Computed values

Ru(CH3C(O)CHC(CH2)O)(acac) adsorbed on Ru(0001), acac: acetylacetonate by optB88-vdW//rev-vdW-DF2 (remark: the same calculation in rev-vdW-DF2 missed its lab check) => formation energy referenced to solid Ru and gas-phase CH4, H2O and H2 8.16 eV
Cl on O's site in amorphous InGaZnO4 (cooled at 3 K/ps), at an O site originally bonded to Ga at 1.84 Å, In at 2.06 Å, In at 2.12 Å, Fermi level at the conduction band minimum, against ½Cl2 and ½O2 by DFT-HSE06 (remark: a learned potential made the glass; not checked against measurements; one site in one model) => energy of formation for charge state +1 2.37 eV
adsorbed SiH3SiH2 on Mo(321) by r2SCAN+rVV10//rev-vdW-DF2 (remark: the same calculation in rev-vdW-DF2 missed its lab check; an adsorbate has partly split; some starts fell apart, so it may be short-lived) => formation energy relative to SiH4(g) and H2(g) -3.83 eV
adsorbed CHNC(CH3)NC on Rh(111) by RPBE//rev-vdW-DF2 (remark: the same calculation in rev-vdW-DF2 missed its lab check) => E_f [CH4(g)/NH3(g)/H2(g) reference] 6.36 eV